## B2 K3 O6 Pu1 (space group C2/m)
r2SCAN shifted to the HSE06 gap results
refractive index (589 nm, 18° from c): 1.65
real part of the refractive index at 589 nm with the electric field 11° off the a axis: 1.70
index of refraction at 589 nm along a principal axis tilted 3° from b: 1.70

## Ag1 Cr1 F1 O3 (space group C2/m)
r2SCAN shifted to the HSE06 gap results
refractive index along c* at a wavelength of 589 nm: 2.04
RI at 589 nm (along b): 2.41
index of refraction along a at a wavelength of 589 nm: 2.50

## K1 Np1 O6 V1 (space group C2)
r2SCAN shifted to the HSE06 gap results
refractive index (589 nm, 26° from c): 1.71
real part of the refractive index at 589 nm with the electric field 33° off the a axis: 1.90
RI at 589 nm (along b): 1.91

## CuWO4 (space group P21/c)
r2SCAN shifted to the HSE06 gap results
index of refraction for c-polarized light (589 nm): 2.62
RI at 589 nm (along b): 2.88
RI (589 nm, ⊥ bc plane): 3.21

## KAsOF4 (space group P21/c)
r2SCAN shifted to the HSE06 gap results
index of refraction at 589 nm approximately perpendicular to the bc-plane: 1.46
RI at 589 nm (along b): 1.47
refractive index (589 nm, 3° from c): 1.49

## Br6 Ca1 Na1 Np1 (space group P-31c)
r2SCAN+rVV10 shifted to the HSE06 gap results
index of refraction at 589 nm for light polarized perpendicular to the c-axis: 1.81
index of refraction for c-polarized light (589 nm): 1.76

## C12H6O2S2 (space group P21/c)
r2SCAN+rVV10 shifted to the HSE06 gap results
RI at 589 nm (along b): 1.73
refractive index (589 nm, 8° from c): 2.01
index of refraction at 589 nm approximately perpendicular to the bc-plane: 3.23

## As3 Ga1 Na6 (space group P-1)
r2SCAN shifted to the HSE06 gap results
refractive index along c* at a wavelength of 589 nm: 2.89
refractive index at 589 nm nearly normal to the ac plane: 3.34
real part of the refractive index at 589 nm with the electric field 4° off the a axis: 3.37

## Ca1 F8 In2 (space group C2/m)
r2SCAN shifted to the HSE06 gap results
RI at 589 nm (along b): 1.46
refractive index (589 nm, 30° from c): 1.46
real part of the refractive index at 589 nm with the electric field 17° off the a axis: 1.49

## Ce1 F8 Li2 U1 (space group I-4)
r2SCAN+U shifted to the HSE06 gap results
index of refraction at 589 nm for light polarized perpendicular to the c-axis: 1.58
index of refraction for c-polarized light (589 nm): 1.66

## C6H5ClN2O2 (space group P-1)
r2SCAN+rVV10 shifted to the HSE06 gap results
index of refraction at 589 nm along a principal axis tilted 22° from b: 1.54
refractive index (589 nm, 31° from c): 2.18
real part of the refractive index at 589 nm with the electric field 34° off the a axis: 2.46

## Al1 Bi1 Se1 (space group P21/m)
r2SCAN shifted to the HSE06 gap + SOC results
real part of the refractive index at 589 nm with the electric field 47° off the a axis: 3.34
RI at 589 nm (along b): 3.80
refractive index (589 nm, 31° from c): 3.76